Calculations on an O atom (bonded to C, and to Mo of the surface; one of 2 alike) of intact adsorbed dicobalt hexacarbonyl tert-butylacetylene on pristine Mo(110) (surface coverage 0.65 nm⁻²) with r²SCAN on r²SCAN+rVV10 geometries (remark: partly dissociated, with a bond stretched by over 18%) yield an atoms-in-molecules (AIM) charge on O in the ground state of -1.15 e, a Bader charge of O with the core hole (hole charge included) of -0.76 e, a Bader electron gain ΔN of the adsorbate in response to core ionization (overestimates the transferred charge) of 0.86 and a range of initial-state O 1s core-level shifts among like atoms (max − min) of 0.11 eV.

Calculations on an extra La atom in amorphous Y2O3 (charge +3, mean over cells) with r²SCAN+rVV10 on r²SCAN geometries (remark: not checked against measurements; a learned potential made the glass; may be too low, as a lower state was found; a lower path may be missing) yield a barrier for 10 Å migration out of its deepest site of 5.26 eV.

Calculations on initially bare Cu2O(111), after adsorbing 4.8 HBr per nm² (1.24 nm² cell) with r²SCAN+rVV10 (remark: a rebuilt layer, which a real surface needn't reach) yield a mean Bader charge of added H bonded to 1 O of 0.62 e and a d(H-O), mean for added H bonded to 1 O of 0.997 Å.

Calculations on the vacancy–hydrogen complex (Vac_Si–Hᵢ) in zinc blende SiGe (alloy with ordered site occupancy, spin-only moment 2 μ_B at charge state -1, 1 μ_B at charge state -2) with r²SCAN (remark: the spin is unsure; such energies were too low in their lab check) yield a vertical photoionisation energy for electron release from charge state -2 of 0.24 eV, an E_em^vert (h⁺ capture, initial q = -2) of 0.53 eV and a vertical absorption energy for exciting a valence band electron to the defect at charge -1 of 0.75 eV.

With PBEsol + Kubo-Greenwood, we obtain for amorphous Ru35Zr65 (melt-quenched, atoms at rest) (remark: the same calculation in r2SCAN missed its lab check on glasses; not fully relaxed; a learned potential made the glass) a ρ(T → 0) of 140 μΩ·cm.

Calculations on nitrogen at the oxygen position (N_O) in zircon-type HfSiO₄ (total spin moment of 1 μB in the +4 charge state and 2 μB in the +3 charge state) with DD-r²SCAN (remark: it has rearranged away from the named sites; the same atoms are lower as another defect; one charge is never the lowest (negative U); the spin is unsure; one vibration describes it poorly; from an extrapolated curve; such barriers missed their lab check, and real ones can be far lower) yield a classical hole trapping barrier from configuration-coordinate potential energy curves, defect charge +3 before capture of 0.50 eV.

With PBEsol on HSE06 geometries, we obtain for iridium at the gallium position (Ir_Ga) in cubic GaAs (charge +1, spin 1/2, about C3v symmetry, nucleus: As with 4 Ga at 2.45 to 2.46 Å, 6.22 Å from the atom with the most spin, mean of 3 alike) (remark: sensitive to the k-mesh; rough, as it's sensitive to the k-mesh) a quadrupole coupling constant e²qQ/h of ⁷⁵As of 10.7 MHz.

With r²SCAN+rVV10, we obtain for a short-circuited TaN(111)/ZrO₂(001)/TaN(111) capacitor with a polar Pca2_1 film and Ta-terminated electrodes (8-cation-layer film, NaCl-type TaN coherently strained to it, single domain, atomically abrupt interfaces, cubic fluorite as the polarization reference) (remark: this method missed its lab check; an electrode reconstructed; includes any change in the interface's bonding) a change in the interfacial barrier E_C − E_F on ferroelectric switching (P away from minus toward the electrode) of -0.76 eV and a screening length λ_eff of -0.053 Å.

With optB88-vdW on rev-vdW-DF2 geometries, we obtain for an ordered monolayer of the phosphonic acid C7H9O3P (R-PO(OH)2 → RPO3H* + ½ H2, R = benzyl) on pristine Ir(111) (5.24 molecules/nm², 2 per cell) (remark: not checked against measurements; a thicker slab probably binds a little more strongly) a per-molecule reaction energy ΔE_r (from the uncoated surface and gaseous reactant, ΔE_r < 0 favorable) of -1.57 eV.

With DD-PBE0 + transition-state theory with r²SCAN prefactors, we obtain for interstitial H in amorphous In-W oxide (In:W = 5:1) (165-atom sample no. 6) (remark: a learned potential made the glass; the activation energy is too high, to judge by measurements on In-Ga-Zn oxides) an activation energy of the defect diffusion coefficient, charge +1, 100–400 °C of 1.49 eV and a log10 of the diffusion pre-exponential factor D_0 in cm²/s, charge state +1, 100 to 400 °C of 0.1.

Calculations on an α-In2Se3-type monolayer of Ga2SeTe2 (Se-Ga-Te-Ga-Te from the bottom) (the polar form is the one with its fourfold metal below, in a form with sixfold metals and the middle anion centred (AbCaB), on its own relaxed lattice) with r²SCAN (remark: not checked against measurements; rough, as the gap is nearly or fully closed; the gap closes away from the polar form, so it's sensitive to the k-mesh; the polar form is unstable) yield a total energy referenced to the polar state of 292.95 meV per 5-atom cell.

With LAK on r²SCAN geometries, we obtain for an H atom (of a hydroxyl; nearest O at 0.972 and 2.27 Å; its O has In at 2.22 Å (which has 6 O), In at 2.29 Å (5 O), In at 2.40 Å (6 O)) at interstitial H (charge -1; as a hydroxyl; nearest metals Zn at 2.6 Å, In at 2.6 Å, In at 2.7 Å, In at 2.8 Å and In at 2.8 Å) in a-InZnO (In:Zn = 5:1) (remark: such values missed their lab check, which had only other elements; a learned potential made the glass; it may ionize in a larger cell; metals trap two of the electrons, and in HSE06 such forms are almost never as stable as charge +1; includes a lasting rearrangement of the glass) a ²H quadrupolar coupling constant (C_Q) of 0.278 MHz and a η (EFG) of 0.02.

Calculations on Cr on Sn's site in rutile SnO2 (P42/mnm) (charge -1, spin 3/2, about D2h symmetry, nucleus: Cr with 6 O at 2.02 to 2.03 Å, part of the defect and with the most spin) with r²SCAN on HSE06 geometries (remark: not checked against measurements) yield a ⁵³Cr quadrupole coupling constant of -4.55 MHz.

Calculations on WCl₆ on the Si-terminated tetragonal WSi₂(112) surface at an initial I coverage of 4.8 atoms/nm² (slab cell with a surface area of 1.24 nm²) with rev-vdW-DF2 (remark: this method missed its lab check on clean surfaces; the layer rearranges into a higher form than its reference, and a lower one may exist; an adsorbed state may be short-lived; it binds differently on the clean surface) yield a change in E_ads with respect to the pristine surface (positive = less strongly bound) of 1.78 eV.

Calculations on wurtzite ZnO with 16.7% Mn on the cation sublattice (stress-free, one Zn₄₀Mn₈O₄₈ SQS, most favourable unconstrained ferroelectric reversal path identified in a cell of 48 f.u.) with r²SCAN+rVV10 (remark: an electronic state is unsure) yield a volume per cation at the transition state of 24.36 Å3 and a ratio of lattice constants c/a at the transition state of 1.599.

With r²SCAN+rVV10, we obtain for the band of the bend of OH bonded to Hf and Si (the lower in wavenumber of 2 such; one mode per cell) at the reacting site before the step Hf-O-H* + GaMe3 → Hf-O-GaMe2* + CH4 (earlier: HfCl4 binds at O-H and loses Cl as HCl, then H2O replaces the grafted group's Cl with OH, releasing HCl (three times)) on hydroxylated (101) face of α-cristobalite SiO₂ with 4.9 OH nm⁻² present as single silanols (1.6 nm² per periodic cell) (remark: less sure, as it couples to atoms that were held) a relative weight of the specified vibration in the band of 63 %.

With rev-vdW-DF2, we obtain for surface-bound SiH₃CH₃ on silicon-terminated Mo₅Si₃(110) (remark: some starts fell apart, so it may be short-lived) a vibrational zero-point energy change accompanying adsorption of 0 eV, an adsorbate net charge from Bader charge analysis of -0.27 e, a ΔΦ (after minus before adsorption) at one adsorbate per 1.01 nm² of -0.39 eV and a top harmonic vibrational frequency of the adsorbed species of 3014 cm-1.

With r²SCAN, we obtain for Mg on Ga's site with added H near the interface of amorphous SiO2 on amorphous InGaZnO4 (2.7 Å into the amorphous InGaZnO4 from interface 1) (remark: one site in one model; not checked against measurements) a ΔE_pass relative to H₂ molecules, E_F at mid-gap of a-InGaZnO₄ (negative = exothermic) of -2.04 eV.

With r²SCAN ΔSCF, we obtain for Be on Ga's site next to Sc on Ga's site in wurtzite GaN (P63mc) (charge -1, atom: N with 1 Be at 1.79 Å, 2 Ga at 1.92 Å and 1 Sc at 2.04 Å, 1.8 Å from the defect) (remark: such values missed their lab check) a N 1s core-level binding energy shift from the defect-free crystal of -1.28 eV, an initial-state term of ΔE_B(N 1s) (defective minus perfect crystal) of -1.38 eV and a final-state term of the N 1s CLS (referenced to the defect-free bulk) of 0.10 eV.

Calculations on the ligand transfer F* + SiF2Cl2 → Cl* + SiF3Cl, which hands Cl to a top La atom (originally bonded to 9 F) on LaF₃(0001) surface (1.33 nm² slab cell) with RPBE//r²SCAN+rVV10 (remark: not checked against measurements; other bonds change too) yield an energy of reaction between the separated reactants and the separated products of -0.41 eV, an energy of the adsorbed products relative to the separated reactants, before desorption of -0.14 eV and a ΔE_des of the gaseous product of -0.28 eV.

With r²SCAN, we obtain for the carbon–magnesium complex (C_O–Mg_Al) in α-Al₂O₃ (R3̄c, No. 167) (lowest formation energy configuration for each q) (remark: not checked against measurements) a lowest eigenvalue of the elastic dipole tensor in charge state +1, with the Fermi level at the VBM (positive for lattice expansion) of 6.1 eV, an elastic dipole P_mid (intermediate eigenvalue, positive for outward expansion of the crystal), charge +1, E_F = VBM of 12.3 eV and a P_1 in the +1 charge state for E_F = E_v (elastic dipole principal values ordered P_1 ≥ P_2 ≥ P_3, positive for dilatation of the crystal) of 22.8 eV.

Calculations on P migration by the interstitial mechanism in MoN (Pnma) (at rest P takes a site of N and pushes that atom out, at the highest saddle for diffusion within the (100) plane, P next to 1 N, host N displaced off the lattice sites) with r²SCAN (remark: rough, from a coarse k-mesh) yield a relaxation volume ΔV_rel of 18.3 Å3.

With ωB97M-V/SMD//B3LYP-D4, we obtain for the aqueous cleavage of the Ga-O bond of Ga(OH)2(H2O)-OSn(OH)3 (a cluster model of an oxide of In, Ga, Zn or Sn, such as IGZO or ITO) by acid hydrolysis with H3O⁺ (hydrolysis reaction, 3 additional explicit waters, etchant concentration 1 mol/L) (remark: this method missed its lab check; includes the metal's uptake of water; the metal may hold too few waters; forms with a further bridge, which can be much lower, were left out) a Gibbs free energy of the TS relative to separated reactants, Ga-O cleavage with H transfer, at 25 °C of -32.9 kJ/mol and a relative free energy of the product complex (PC) at 25 °C, with the sum of the isolated reactants set to zero of -55.6 kJ/mol.

With CCSD(T)//ωB97X-D3(BJ), we obtain for the gas-phase dissociative ionization e⁻ + TeMe(NHtBu) → TeMe⁺ + NHtBu + 2 e⁻ (remark: not checked against measurements) a thermochemical threshold at 0 K of 10.40 eV.